Calculated properties

| Compound | Functional | Bulk modulus under hydrostatic pressure [GPa] |
|---|---|---|
| C40 CrSi2 | r2SCAN, under hydrostatic pressure | 216 |